Relaxed structures from a DFT study of the aqueous cleavage of the Al-N bond of AlF2(H2O)-NHAl(OH)2(H2O) (a cluster model of AlN) by HCl; 3 further explicit waters, its parts already together

They can include metastable forms and fragments. Learned potentials proposed many of the starting structures.

The reactants' complex (2 Al, 1 Cl, 2 F, 14 H, 1 N and 7 O atoms, singlet), relaxed in B3LYP-D4 in a continuum of water:
27
pbc="F F F"
O 2.472 -0.491 0.645
Al 1 -1.403 0.417
O 0.533 -1.229 -1.35
O 0.952 -3.093 0.8
N -0.324 -0.559 1.49
Al -1.493 0.83 0.851
O -2.818 -0.484 0.247
F -2.603 1.418 2.017
F -1.474 1.417 -0.777
Cl -2.168 -2.28 -2.104
O 2.006 2.079 -0.009
O 0.655 1.188 -2.328
O -0.222 2.224 1.297
H 3.294 -0.826 0.261
H -0.352 -1.612 -1.648
H 1.511 -3.709 0.307
H 0.673 2.217 0.802
H 0.168 -0.192 2.314
H -3.241 -1.046 0.916
H -2.617 -1.078 -0.536
H 2.279 1.157 0.249
H 1.694 1.967 -0.93
H 0.64 -0.332 -1.804
H 0.588 1.347 -3.282
H -0.213 1.435 -1.936
H -0.025 2.368 2.236
H -0.917 -1.313 1.855

The products' complex (2 Al, 1 Cl, 2 F, 14 H, 1 N and 7 O atoms, singlet), relaxed in B3LYP-D4 in a continuum of water:
27
pbc="F F F"
O 2.568 -2.579 0.025
Al 1.116 -1.694 -0.289
O -0.202 -2.428 -1.162
O 0.348 -1.072 1.231
N 1.702 -0.102 -1.199
Al -0.68 2.721 -0.034
O -0.595 1.573 -1.326
F 0.856 2.832 0.728
F -1.798 2.271 1.188
Cl -1.2 4.717 -0.711
O -2.146 -0.45 1.258
O -2.239 -0.709 -1.452
O 1.64 0.845 2.394
H 2.521 -3.441 0.46
H -0.006 -3.038 -1.887
H 0.837 -0.344 1.747
H -2.367 -0.574 0.303
H 2.451 0.387 -0.698
H -1.266 0.865 -1.414
H 0.907 0.572 -1.297
H 2.059 -0.293 -2.141
H -2.119 0.523 1.365
H -0.655 -0.846 1.255
H -2.946 -1 -2.046
H -1.54 -1.417 -1.466
H 1.37 1.047 3.304
H 1.383 1.632 1.864

An intermediate (2 Al, 1 Cl, 2 F, 14 H, 1 N and 7 O atoms, singlet), relaxed in B3LYP-D4 in a continuum of water:
27
pbc="F F F"
O 2.636 -1.936 -0.084
Al 1.041 -1.276 -0.273
O -0.098 -2.104 -1.315
O 0.19 -1.286 1.341
N 1.285 0.537 -0.805
Al 0.21 1.997 -0.123
O -1.125 1.645 -1.567
F 1.331 2.22 1.248
F -1.158 1.873 0.949
Cl 0.643 3.956 -1.064
O -2.29 -0.535 1.31
O -2.335 -0.7 -1.442
O 1.316 0.293 3.058
H 2.73 -2.862 0.177
H 0.217 -2.436 -2.167
H 0.633 -0.729 2.068
H -2.523 -0.696 0.367
H 2.258 0.774 -0.584
H -1.627 0.773 -1.554
H -0.836 1.782 -2.483
H 1.237 0.547 -1.831
H -2.04 0.415 1.309
H -0.806 -1.061 1.358
H -2.967 -0.973 -2.124
H -1.549 -1.318 -1.497
H 1.402 1.069 2.45
H 2.224 0.03 3.276

An intermediate (2 Al, 1 Cl, 2 F, 14 H, 1 N and 7 O atoms, singlet), relaxed in B3LYP-D4 in a continuum of water:
27
pbc="F F F"
O -1.558 -1.228 2.923
Al 1.29 0.086 -1.268
O 2.099 -0.119 -2.814
O 2.054 -1.692 -0.685
N -0.452 -0.609 -0.888
Al -1.017 -0.91 0.994
O 0.128 0.499 1.788
F -2.307 0.328 0.908
F 0.369 -2.028 1.252
Cl -2.499 -2.654 0.461
O -1.552 2.588 -0.268
O 0.471 1.82 -1.752
O 2.084 0.846 0.152
H -0.825 -1.34 3.551
H 1.945 0.563 -3.48
H 2.041 -2.408 -1.341
H 1.519 -2.005 0.094
H -0.529 -1.529 -1.333
H -1.184 -0.053 -1.338
H 2.835 0.359 0.519
H 1.083 2.566 -1.856
H -2.284 2.95 -0.789
H -1.91 1.773 0.163
H -2.126 -2.01 3.029
H -0.3 2.154 -1.191
H 0.957 0.713 1.233
H -0.33 1.34 1.938

The products' complex (2 Al, 1 Cl, 2 F, 14 H, 1 N and 7 O atoms, singlet), relaxed in B3LYP-D4 in a continuum of water:
27
pbc="F F F"
O -1.14 -0.66 1.445
Al 1.801 -0.364 -0.901
O -3.748 -0.914 1.025
O 1.277 -0.964 0.712
N 3.373 0.698 -0.129
Al -2.404 0.468 0.486
O 0.94 1.118 -1.451
F -2.01 -0.47 -0.985
F -3.728 1.334 -0.268
Cl -2.676 1.618 2.545
O 0.266 -1.377 -1.694
O -1.059 1.757 -0.001
O 2.952 -1.268 -1.9
H -1.091 -0.441 2.388
H -3.512 -1.545 1.725
H -0.731 2.316 0.72
H -0.641 -1.053 -1.422
H 4.063 0.09 0.325
H -0.25 1.492 -0.587
H 3.096 1.394 0.57
H 3.883 1.207 -0.857
H 0.273 -2.333 -1.528
H 1.828 -0.748 1.477
H -0.162 -0.777 1.12
H -4.642 -0.595 1.231
H 1.46 1.928 -1.529
H 2.582 -1.911 -2.518

The reactants' complex (2 Al, 1 Cl, 2 F, 14 H, 1 N and 7 O atoms, singlet), relaxed in B3LYP-D4 in a continuum of water:
27
pbc="F F F"
O 1.89 -0.555 -0.647
Al -0.058 -0.58 -0.509
O -1.989 -0.641 -0.128
O 0.062 -2.15 0.717
N -0.242 1.165 -1.47
Al -1.44 2.493 -0.888
O -2.977 1.655 -0.84
F -0.904 2.894 0.701
F -1.429 3.903 -1.833
Cl 0.89 -1.266 3.539
O 0.203 0.468 1.126
O -0.12 -1.676 -1.929
O 3.31 -0.873 1.548
H 2.248 -1.167 -1.31
H -0.969 -1.734 -2.385
H 0.577 -2.895 0.368
H 0.341 -2.029 1.663
H 0.701 1.564 -1.532
H -2.457 -1.421 -0.465
H -2.53 0.174 -0.383
H -0.471 0.914 -2.438
H -0.172 1.368 1.232
H 0.361 0.064 2.017
H -3.744 2.041 -0.394
H 2.449 -0.66 0.185
H 2.65 -0.978 2.273
H 3.819 -0.08 1.781
